Computed values

| formula | space group | case | functional | density of states within about 0.4 eV of the Fermi level [states/eV per atom] |
|---|---|---|---|---|
| Sn5Ge11 | P1 | - | HISS | 0.036 |
| Ta7NbC8 | P2/m | - | r2SCAN | 0.306 |
| SnZr$_3$ | Pmmn, #59 | - | BEEF-vdW | 0.960 |
| Pt$_2$YCa | P4/mmm, #123 | neutral Pt-site vacancy (V$_\text{Pt}$), supercell size: 32 atoms | HSE06 | 0.385 |
| Ga$_2$LaSr | P$\bar{1}$, #2 | In-on-Ga substitution (In$_\text{Ga}$) (8-fold site), substitution level 1/16 | vdW-DF2 | 0.892 |
| Sn$_2$Pd$_8$Pt | Immm, #71 | - | LDA | 0.617 |
| tetragonal Ru2Al3 | I4/mmm | Bi substitutional on Al (next to 6 Al and 8 Ru), 1-in-15 replacement | r²SCAN+SOC | 0.218 |
| C15 Co$_2$Nb | - | - | LDA | 1.546 |